Simulation summary

Q: What does r²SCAN give for tetragonal Sc35GeN32 (P4/mmm, tetragonal)?
A: The compression modulus is 190 GPa.

Task: estimate the r²SCAN result for monoclinic Mg6V11TcO36 (Cm, monoclinic) (remark: the magnetic order is undecided).
Answer: net magnetic moment μ 0.04 μB per atom

In experiments on MnAl (τ (L1_0), P4/mmm), the density is 5.2 g/cm³.
Q: What does r²SCAN give for orthorhombic MnAl (Pmma, orthorhombic)?
A: The crystallographic density Dx is 4.84 g/cm³, the decomposition energy (negative if stable) is 32 meV/atom, the energy of cohesion is 3.70 eV/atom and the DOS(EF) is 0.47 per eV per atom.

Q: What does LDA give for Pd38Zn6As (Amm2)?
A: The E_form is -0.19 eV/atom.